Computed values

α-cristobalite SiO₂(101) surface with 4.9 single silanol groups per nm², band of the Mo-O stretch of O bonded to Mo and Si (mixed with the Si-O stretch of O bonded to Mo and Si; one mode per cell) at the reacting site after the step O-MoCl4* + H2O → O-MoCl3(OH)* + HCl (earlier: MoCl5 binds at O-H and loses Cl as HCl), simulation cell of 1.6 nm²
functional: rev-vdW-DF2
remark: the product may have lower forms
avg. bond length (stretching bonds): 1.816 Å